DFT results

| Compound | Symmetry | Theory | Magnetic moment per atom [Bohr magnetons per atom] |
|---|---|---|---|
| TaNb2Sn | Ama2 | r2SCAN | 0.00 |